{"formula": "HfTiNbN3 (hafnium titanium niobium nitride)", "sg": "I4mm, #107", "xc": "DFT-HSE06", "remark": "without LO-TO splitting", "maximum zone-center phonon frequency (no LO-TO splitting) [cm⁻¹]": 687}
{"formula": "ordered In0.5Al0.5N", "sg": "P3m1, #156", "case": "under uniaxial strain of +1.5% in the [0001] direction", "xc": "DFT-PBEsol", "directional harmonic mean hole mass ⟨1/mh*⟩⁻¹ [m_e]": 0.368, "strain energy [meV/atom]": 2.520, "uniaxial stress (tension positive) [GPa]": 4.303}
{"formula": "TiSi6C7", "sg": "R3m", "xc": "DFT-PBEsol", "V/N [A^3/atom]": 10.7}
{"formula": "intermetallic Sc3AgGa2", "sg": "P4/mmm, #123", "xc": "r2SCAN+D3(BJ)", "V/N [A^3/atom]": 18.7}
{"formula": "BiCuO4 (bismuth copper oxide)", "sg": "Cmmm, #65", "case": "under biaxial strain of -1% in the (001) plane", "xc": "DFT-r2SCAN", "lowest q = 0 optical phonon frequency ν_opt (minus sign if imaginary) [cm⁻¹]": 117.8}
{"formula": "ordered In0.25Ga0.5Al0.25Sb", "sg": "C2/m, #12", "xc": "r2SCAN+SOC", "electronic density of states near the Fermi level (within about 0.2 eV) [states/eV per atom]": 0.463}
{"formula": "GaAlN2", "sg": "P4/nmm", "case": "at 10 GPa", "xc": "DFT-PBEsol", "V/N [A^3/atom]": 8.5}
{"formula": "LaRhH6", "sg": "R-3m", "xc": "DFT (LDA)", "calculated minimum direct energy gap [eV]": 2.023}
{"formula": "PtTeBr2", "sg": "P21/m", "case": "on the lattice of PtTeCl2", "xc": "DSH", "calculated bandgap [eV]": 1.61}
{"formula": "intermetallic Pt4Pd3Au5", "sg": "Cm, #8", "xc": "DFT-PBEsol", "V/N [A^3/atom]": 15.7}
{"formula": "RbPdO6Br", "sg": "P312, #149", "xc": "DFT-r2SCAN", "lowest q = 0 optical phonon frequency ν_opt (minus sign if imaginary) [cm⁻¹]": 69.33, "mean clamped-ion dielectric constant": 4.429, "n∞ (orientational average)": 2.105}
{"formula": "Sc2NbVO7 (scandium niobium vanadium oxide)", "sg": "Cm, #8", "xc": "HISS", "V/N [A^3/atom]": 13.4}
{"formula": "ordered In0.5Ga0.5P0.5Sb0.5", "sg": "P3m1, #156", "case": "under biaxial strain of -1% in the (0001) plane", "xc": "LAK", "calculated bandgap [eV]": 0.00}
{"formula": "ordered WSe1.5Te0.5", "sg": "Imm2, #44", "xc": "r2SCAN+rVV10", "V/N [A^3/atom]": 22.0}
{"formula": "ZrTiN2O", "sg": "Fmm2, #42", "xc": "MACE-MPA-0 (machine-learned potential)", "excess enthalpy over a mechanical mixture of I4/mmm Zr2N2O and I4/mmm Ti2N2O [meV/atom]": 28.67}
{"formula": "intermetallic Y2PdSn", "sg": "Amm2, #38", "xc": "DFT-HSE06", "lowest q = 0 optical phonon frequency ν_opt (minus sign if imaginary) [cm⁻¹]": 77.37}